Computed values

hybrid DFT (HSE06) predicts that triclinic C11H18Cl2N4OZn (space group P-1, triclinic) has a calculated least direct gap of 5.56 eV and a calculated band gap with spin-orbit coupling of 5.56 eV. hybrid DFT (HSE06) predicts that orthorhombic Na2AgAsO4 (space group Pmn2_1, orthorhombic) has a calculated least direct gap of 3.60 eV and a calculated band gap with spin-orbit coupling of 3.25 eV. hybrid DFT (HSE06) predicts that tetragonal rubidium mercury chloride Rb4Hg3Cl10 (space group I4/mmm, tetragonal) has a calculated least direct gap of 2.66 eV, a calculated band gap with spin-orbit coupling of 1.01 eV and a calculated least direct gap with spin-orbit coupling of 2.61 eV. hybrid DFT (HSE06) gives trigonal potassium lead cerium bromide KPbCeBr6 (space group P-31c, trigonal) a calculated least direct gap of 4.83 eV. GW (G0W0@r2SCAN) gives monoclinic InVO2(SeO3)2 (space group Pm, monoclinic) a calculated least direct gap of 3.75 eV, a quasiparticle weight at valence top of 0.71, a quasiparticle weight at conduction bottom of 0.71, a calculated band gap with spin-orbit coupling of 3.75 eV and a calculated least direct gap with spin-orbit coupling of 3.75 eV. DFT (r2SCAN) gives monoclinic rubidium yttrium fluoride Rb3YF7 (space group Cm, monoclinic) a calculated least direct gap of 1.37 eV. r2SCAN+U+rVV10 predicts that trigonal lead vanadium chloride PbV2Cl6 (space group P-31m, trigonal) has a calculated least direct gap of 2.67 eV and a calculated band gap with spin-orbit coupling of 1.94 eV. hybrid DFT (HSE06) gives Rb2KNpSe4 (space group P2/m) a calculated least direct gap of 1.00 eV. r2SCAN+rVV10 predicts that Ra3V2Se8 (space group R-3m) has a calculated least direct gap of 1.31 eV and a calculated band gap with spin-orbit coupling of 1.07 eV. hybrid DFT (HSE06) gives Cs3Zn2CoF9 (space group R-3m) a calculated least direct gap of 4.72 eV. DFT (r2SCAN) gives orthorhombic potassium titanium fluoride K3TiF8 (space group Cmcm, orthorhombic) a calculated least direct gap of 2.40 eV. DFT (r2SCAN) gives orthorhombic lanthanum lutetium sulfide LaLuS3 (space group Cmcm, orthorhombic) a calculated least direct gap of 1.54 eV.